First-principles data

With DFT-HSE06, we obtain for a (10-10)-oriented Co5W surface (space group P-62m) (3.8 Å film) (remark: doubtful: the cells may be in different spin or electronic states, so their differences needn't come from the stated change) a net moment of 1.75 μB/atom.
Calculations on the neutral N vacancy (VN) (site 2 of 3) in In4N3As (space group P3m1) (32-atom cell, from the pure elements) with r2SCAN+D3(BJ)-ATM yield a defect formation energy of 1.83 eV.